Computed values

cubic scandium titanium nitride (ScTiN2) (space group Fd-3m), spin-orbit: if heavy
functional: DFT-r2SCAN
r2SCAN resistivity of a square wire of width 8 nm at 300 K, including any spin-orbit correction: 28.3 μΩ·cm

rhombohedral magnesium gallium zirconium nitride (MgGa3ZrN5) (space group R3m)
functional: DFT-r2SCAN
bulk elastic modulus: 186 GPa

monoclinic sodium silver copper oxide (Na3AgCu4O8) (space group P2/m)
functional: r²SCAN+U
bulk elastic modulus: 80 GPa

orthorhombic titanium iron aluminum silicide (Ti2Fe7Al2Si) (space group Immm)
functional: DFT-r2SCAN
average volume per atom: 11.6 Å³/atom

orthorhombic copper nickel titanium oxide (Cu2NiTiO4) (space group Pbcm)
functional: r²SCAN+U
maximum on-site magnetic moment: 1.67 μB
magnetization: 0.00 T
energy of the lowest non-ferromagnetic order relative to the ferromagnetic state: -3 meV per magnetic atom

tetragonal lead bismuth selenide (Pb12Bi2Se15) (space group I4/m)
functional: r²SCAN+rVV10, without spin-orbit coupling, over all directions
conduction-band effective mass: 0.27 mₑ

rhombohedral thallium rhenium technetium sulfide (Tl2ReTcS4) (space group R-3)
functional: r²SCAN+rVV10
theoretical energy band gap: 1.12 eV

tetragonal ordered BeTe0.5Se0.5 (space group I-42d), carriers: holes
functional: PBEsol, with HSE06's band energies
hole mobility μh along the most favorable axis, calculated with full matrix elements: 460 cm2/V·s
μh ⊥ c (tetragonal, trigonal or hexagonal): 430 cm2/V·s
hole mobility μh along the tetragonal, trigonal or hexagonal c axis: 460 cm2/V·s
p-type weighted mobility μp(md*/m0)^(3/2): 170 cm2/V·s
hole transport lifetime τtr: 130 fs
magnitude of the Seebeck coefficient at a hole concentration of 10¹⁸ cm⁻³ in that model: 380 uV/K

SnGe3Se4 (space group R3m)
functional: DFT-HSE06
theoretical energy band gap: 0.48 eV

Al3SiP2ON7 (space group Pm)
functional: DD-r²SCANH
DD-r²SCANH direct–fundamental gap difference Eg,dir − Eg: 0.00 eV

trigonal C2ClY3 (space group P-3m1)
functional: DFT-HSE06
energy above the convex hull of competing phases: -50 meV/atom

tetragonal Co2NPV3 (space group P4/mmm)
functional: DFT-r2SCAN
heat of formation: -0.49 eV/atom

orthorhombic Sb2Se2Te (space group Pnma), carriers: electrons
functional: DFT-HSE06
min[E_CB2(k) − E_CB1(k)] for k near the CBM (HSE06, up to 5 eV): 0.00 eV
limited electron m*_DOS (HSE06): 0.68 mₑ

tetragonal zirconium tungsten oxide (ZrWO5) (space group P4/n)
functional: r²SCAN+U
average volume per atom: 14.0 Å³/atom

Mg3Al2N4 (space group P-3m1)
functional: DFT-HSE06
remark: without LO-TO splitting
maximum zone-center phonon frequency (no LO-TO splitting): 911 1/cm

tetragonal calcium nickel copper phosphide (CaNiCuP2) (space group I-4m2)
functional: isotropic Eliashberg theory in r²SCAN
superconducting critical temperature Tc (isotropic Migdal–Eliashberg, r2SCAN): 0.0 K

tetragonal intermetallic SrCa2LaIr (110) surface (space group P4/mmm)
functional: PET-MAD, on structures that it relaxed and DFT didn't
remark: on (110), with the saddle 1.08 eV below the gas
activation energy for dissociative chemisorption of N2(g) (ML potential energies and geometries): 0.00 eV

TiSnO3 (space group I4)
functional: DFT-r2SCAN
shear modulus: 38 GPa
Young's modulus of elasticity: 95 GPa

monoclinic lanthanum rhodium iridium oxide (La2RhIrO6) (space group C2/m)
functional: DFT-HSE06
theoretical energy band gap: 1.79 eV

PtSi2 (space group Fm-3m), (111) surface
functional: DFT-r2SCAN
work function φ: 4.46 eV

tetragonal lithium iodide (LiI) (space group P4/nmm)
functional: DFT-r2SCAN
high-frequency dielectric constant: 3.12
expt.: LiI (phase not stated): electronic permittivity = 3.8 (square of refractive index)

monoclinic lead tin oxide (Pb2SnO6) (space group C2/m)
functional: DFT-r2SCAN
heat of formation: -1.20 eV/atom

RbAg2TaTe4 (space group Pna21)
functional: DFT-r2SCAN
ρ: 5.72 g/cm^3
energy above the convex hull of competing phases: -1 meV/atom
atomisation energy per atom: 3.47 eV/atom

orthorhombic intermetallic TiNi8Ga3 (space group Pmma)
functional: DFT-r2SCAN
heat of formation: -0.38 eV/atom